DFT results

We ran DFT-HSE06 on Li4CO4 [Cmcm] and found that its calculated band gap is 7.80 eV.

When Mg5GeAs2 [#166] is calculated with DFT-HSE06, the calculated band gap is 0.98 eV.

When KCrF4 [Cmcm] is calculated with r²SCAN+U, the calculated band gap is 3.15 eV.

When strontium selenogallate [#97] is calculated with DFT-HSE06, the calculated band gap is 2.76 eV.

When L21 GaTiCo2 is calculated with DFT-r2SCAN, the calculated band gap is 0.00 eV.

When AgGaB4S8 [P-4] is calculated with DFT-HSE06, the calculated band gap is 1.31 eV.

We ran PBE0 on BeP2O6 [Fdd2] and found that its calculated band gap is 9.09 eV.

We ran DFT-HSE06 on cesium technetium sulfide (Cs4Tc6S13) [#15] and found that its calculated band gap is 1.69 eV.